First-principles data

With HSE06+D3(BJ), we obtain for Au4H4SeS3 (Cm, No. 8) (biaxially strained by -2.4% in the (100) plane) a calculated direct band gap of 2.078 eV. Calculations on lithium rhodium sulfide (LiRhS2) (P-3m1, No. 164) with TASK yield a harmonic mean of the directional hole effective masses of 1.136 mₑ.